Computed values

Calculations on SrLaAg2Ge2 (space group No. 164) with r2SCAN+SOC yield a N(E) within ~0.2 eV of EF of 0.577 states/eV per atom.
With r²SCAN, we obtain for Ni2GaP(010) surface (space group No. 14) (thickness t = 8.4 Å) a surface energy per unit area of 1.39 J/m^2.
Calculations on Sc2AgGa (space group No. 123) with vdW-DF2 yield a N(E) within ~0.4 eV of EF of 0.850 states/eV per atom.
Calculations on a neutral Zn vacancy defect (v(Zn)) in Zn2BiSbO6 (space group No. 148) (vs. pure elements, 40 atoms/cell) with N12 yield a ΔEf of 4.56 eV.
With GGA-PBEsol, we obtain for Zr substituting for Y (8-fold site) in Y3Pd2Ga (space group P4/mmm) (1 in 12) a N(E) within ~0.4 eV of EF of 0.660 states/eV per atom.
Calculations on a neutral Pd antisite on the Sr site (Pd(Sr)) (20-fold site) in SrPd2Zn (space group No. 12) (36 atoms/cell) with HSE yield a N(E) within ~0.4 eV of EF of 0.239 states/eV per atom.
With r2SCAN+rVV10, we obtain for Co incorporated on the Rh sublattice (Co(Rh)) in RhPtGe2 (space group No. 31) (1/8 substitution) a N(E) within ~0.4 eV of EF of 0.222 states/eV per atom.
Calculations on a neutral Sn antisite on the In site (Sn(In)) in In2SnMoO8 (space group No. 65) (24 atoms/cell) with TASK yield a calculated maximum gap around the Fermi energy of 1.219 eV and a calculated HOMO-LUMO energy gap ΔEHL of 0.000 eV.